Calculated properties

compound, space group, case, functional, remark, result
ordered K1.5Na0.5SeO4, "P-3m1, trigonal", cell parameters taken from K3NaS2O8, PBEsol, -, GH 24.92 GPa; Hill-averaged Young's modulus 63.82 GPa; C11 82.58 GPa; C12 32.42 GPa; C13 23.63 GPa
LiPdO6Cl, "P312, trigonal", -, RPBE, doubtful, directionally averaged hole effective mass (harmonic mean) 6.364 m0
BiSbI6, -, "ultrathin sheet, uniaxial ε = -1% along the shortest lattice translation", r²SCAN, -, ionization potential 6.5 eV
niccolite (NiAs), -, -3% (0001) biaxial strain, PBE, -, softest optical mode frequency at q = 0 (negative if unstable) 147.0 cm^-1